Computed values

(110)-oriented Ti8N3O2 surface [No. 12], 10.1 Å film / GGA-PBEsol / work function 3.6 eV
CoO2, substitutional Ru impurity at the Co site in a sheet, 1 in 12 / BEEF-vdW / work function 8.0 eV
(010)-oriented SrRh2B2 surface [No. 70], 9.3 Å film / HSE / work function 3.8 eV
(100)-oriented CaAg2Ga2 surface [No. 129], 6.4 Å film / WC / work function 3.5 eV
Hf5NbFe4 [P4/mmm], (101) surface, 6.1 Å film / N12 / work function 3.7 eV
LaPtAuSi2 [P4/nmm], (100) surface, 6.5 Å film / r2SCAN+SOC / work function 4.1 eV
Sc2MoMn [P4mm], (110) surface, 8.5 Å film / HSE / work function 3.6 eV
(0001)-oriented Au3Cu3Ga surface [No. 176], 9.0 Å film / GGA-PBEsol / work function 5.1 eV